Simulation summary

crystal	space group	system	method	remark	result
AuAl2	Fm-3m	free-standing 0.48 nm diameter [100] nanowire, 6 atoms per repeat, as Al4Au2	RPBE on rescaled r²SCAN geometries	this method missed its lab check on elements' work functions	work function Φ 3.96 eV
hexagonal Re	P63/mmc, no. 194	freestanding 0.48 nm thick membrane with (10-10) surface orientation, made, slab of 4 atomic layers cleaved to leave Re 0.80 Å above the underlying plane on each face	RPBE on rescaled r²SCAN geometries	this method missed its lab check on elements' work functions	work function Φ 4.50 eV
cubic Al2Sc	Fd-3m, no. 227	freestanding 0.36 nm thick membrane with (110) surface orientation, made, 3 atomic layers, symmetric Al termination	RPBE on rescaled r²SCAN geometries	this method missed its lab check on elements' work functions	work function Φ 4.20 eV
orthorhombic PdSi	Pnma, no. 62	isolated [010] wire in vacuum, 0.99 nm in diameter,, Pd9Si9 per period, 18 atoms in total	RPBE on rescaled r²SCAN geometries	this method missed its lab check on elements' work functions	work function Φ 4.45 eV
cubic RuAl	Pm-3m, no. 221	freestanding 1.12 nm thick membrane with (111) surface orientation, made, thickness 13 atomic layers, two Al-terminated surfaces, plus an ordered top-side F adlayer, areal density 6.5 at./nm²	PBEsol on rescaled r²SCAN geometries	this method missed its lab check on elements' work functions	(Φ_top + Φ_bottom)/2 5.03 eV
O/ZrN(100) with 19.1 O atoms nm⁻² adsorbed on the originally clean surface	-	in-plane supercell area: 0.84 nm2	RPBE//r²SCAN+rVV10	a rebuilt layer, which a real surface needn't reach; the slab may be too thin	Φ 4.63 eV; work function change relative to the unmodified surface 2.50 eV
Ta(110) slab, initially bare, with O surface coverage of 19.6 atoms per square nanometre	-	in-plane supercell area: 0.92 nm2	RPBE//r²SCAN+rVV10	a rebuilt layer, which a real surface needn't reach; r2SCAN+rVV10 missed its lab check on level shifts	Φ 3.92 eV; work function change relative to the unmodified surface -0.72 eV
Ir(111)-(2×2)-O (0.25 ML O in fcc hollows) with 23.6 F per nm² adsorbed	-	in-plane supercell area: 1.02 nm2	r²SCAN+rVV10	a rebuilt layer, which a real surface needn't reach; this method missed its lab check on level shifts	Φ 8.29 eV; work function change relative to the unmodified surface 2.53 eV
cubic Ni	Fm-3m, no. 225	freestanding 0.52 nm thick membrane with (100) surface orientation, made, 3-layer slab	r²SCAN on rescaled PBEsol geometries	this method missed its lab check on elements' work functions	work function Φ 4.92 eV
tetragonal Al3Zr	I4/mmm, no. 139	freestanding 1.22 nm thick membrane with (101) surface orientation, made, D0_23, 25 layers, both faces aluminum-terminated, cutting plane 0.49 Å above the next aluminum layer	PBEsol on rescaled r²SCAN geometries	this method missed its lab check on elements' work functions	work function Φ 4.64 eV
tetragonal Al3Hf	I4/mmm, no. 139	isolated [100] wire in vacuum, 0.62 nm in diameter,, D0₂₂ structure, 7 atoms per repeat, Al5Hf2	RPBE on rescaled r²SCAN geometries	this method missed its lab check on elements' work functions; run without spin, though it may be magnetic	work function Φ 3.53 eV
NbSi2	P6222	free-standing 1.76 nm thick (0001) film, 8 atomic layers	RPBE on rescaled r²SCAN geometries	this method missed its lab check on elements' work functions	work function Φ 3.92 eV
Al(100) slab, initially bare, with S surface coverage of 18.9 atoms per square nanometre	-	in-plane supercell area: 1.27 nm2	rev-vdW-DF2//r²SCAN+rVV10	a rebuilt layer, which a real surface needn't reach; r2SCAN+rVV10 missed its lab check on level shifts	Φ 4.82 eV; work function change relative to the unmodified surface 0.38 eV
OsSi	Pm-3m	free-standing 0.81 nm diameter [100] nanowire, 12 atoms per repeat, as Os6Si6	r2SCAN	this method missed its lab check on elements' work functions; magnetic here, unlike the bulk, perhaps spuriously	work function Φ 4.60 eV
tetragonal Al3Ti	I4/mmm, no. 139	freestanding 0.91 nm thick membrane with (112) surface orientation, made, Al3Ti-type (D0₂₂), slab of 4 atomic layers	RPBE on rescaled r²SCAN geometries	this method missed its lab check on elements' work functions	work function Φ 4.08 eV
CuAl2	I4/mcm	free-standing 3.11 nm thick (110) film, 29 atomic layers, both faces Al-terminated and cut 1.35 Å above the next Al layer, with 4.9 F atoms/nm² adsorbed in an ordered layer on the top face	r2SCAN	this method missed its lab check on elements' work functions	(Φ_top + Φ_bottom)/2 4.29 eV